Calculated properties

With transition-state theory on r2SCAN+rVV10, we obtain for the reaction O-H* + HfCl4 → O-HfCl3* + HCl at a full inhibitor layer of octylphosphonic acid (bound by OctPO3H2 + OH* → PC8H17O3* + H* + H2O; 5.0 per nm²) on amorphous HfO2 surface bearing 6.7 OH groups per nm² (1.19 nm² periodic slab, gas held at 10 Pa) (remark: not checked against measurements; a surface atom is drawn up, over an unknown barrier; from a constrained structure, not a true saddle; one patch of a glass that a learned potential made; the reference layer relaxed to a lower form; with estimated vibrations) a log10 of the prefactor of the reaction from the adsorbed state in s⁻¹ (250 °C) of 11.4 and a log10 of the rate constant of the reaction from the adsorbed state in s⁻¹ (250 °C) of -38.7.
Calculations on the reaction [C8H17O3P]H* + HfCp(NMe2)3 → [C8H17O3P]Hf(C5H5)(NMe2)2* + HNMe2 (HfCp(NMe2)3 = (cyclopentadienyl)tris(dimethylamido)hafnium) at a full inhibitor layer of octylphosphonic acid (bound by OctPO3H2 + OH* → PC8H18O3* + H2O; 4.1 per nm²) on amorphous SiO2 surface bearing 4.1 OH groups per nm² (1.45 nm² periodic slab, gas held at 10 Pa) with transition-state theory on optB88-vdW//r2SCAN+rVV10 (remark: not checked against measurements; from a constrained structure, not a true saddle; one patch of a glass that a learned potential made; the final products' energy is unknown; the slab has a lower form; with estimated vibrations) yield a log10 of the net rate per site in s⁻¹, ignoring competing reactions (150 °C) of -51.9, a log10 of the net rate per site in s⁻¹, ignoring competing reactions (250 °C) of -43.0 and a log10 of the net rate per site in s⁻¹, ignoring competing reactions (350 °C) of -36.9.
Calculations on (ethylcyclopentadienyl)(pyrrolyl)ruthenium adsorbed on pristine TiN(100) (surface cell area 1.16 nm²) with transition-state theory on r2SCAN+rVV10 (remark: not checked against measurements; a lower, reacted state exists) yield a Arrhenius activation energy of molecular desorption (250 °C) of 1.56 eV, a log10 of the prefactor of molecular desorption in s⁻¹ (250 °C) of 18.3, a log10 of the rate constant of molecular desorption in s⁻¹ (150 °C) of -0.3, a log10 of the rate constant of molecular desorption in s⁻¹ (250 °C) of 3.2, a log10 of the rate constant of molecular desorption in s⁻¹ (350 °C) of 5.6 and a log10 of the rate constant of molecular desorption in s⁻¹ (450 °C) of 7.3.
With transition-state theory on r2SCAN+rVV10, we obtain for (tert-butylimido)tris(dimethylamido)tantalum adsorbed on a full inhibitor layer of butanethiol (bound by BuSH → C4H9S* + ½ H2; 5.7 per nm²) on clean (0001) facet of Ru (1.57 nm² periodic slab, gas held at 10 Pa) (remark: not checked against measurements; with estimated vibrations) a log10 of the equilibrium fractional coverage by the intact molecule, ignoring reactions (250 °C) of -9.5.
With rev-vdW-DF2//r2SCAN+rVV10, we obtain for the reaction HfCp(NMe2)3 → C11H22HfN3* + H* (by C-H scission; HfCp(NMe2)3 = (cyclopentadienyl)tris(dimethylamido)hafnium) at a full inhibitor layer of (dimethylamino)dimethyl(octyl)silane (bound by SiMe2(nOct)(NMe2) → SiC11H26N* + CH3*; 1.3 per nm²) on clean (110) facet of W (surface cell area 1.48 nm²) (remark: not checked against measurements) a reaction energy (from the separated reactants to the adsorbed products) of -0.01 eV.
Calculations on the reaction C4H9S* → C4H8S + H* at a full inhibitor layer of diethyl sulfide (bound by Et2S → C4H9S* + ½ H2; 2.7 per nm²) on clean (111) facet of Cu (surface cell area 1.48 nm²) with transition-state theory on rev-vdW-DF2//r2SCAN+rVV10 (remark: r2SCAN+rVV10 missed its lab check on layers' densities and losses; faster ways of decomposing weren't searched) yield a log10 of the net rate per site in s⁻¹, ignoring competing reactions (150 °C) of 0.9, a log10 of the net rate per site in s⁻¹, ignoring competing reactions (250 °C) of 3.3, a log10 of the net rate per site in s⁻¹, ignoring competing reactions (350 °C) of 4.9 and a log10 of the net rate per site in s⁻¹, ignoring competing reactions (450 °C) of 6.1.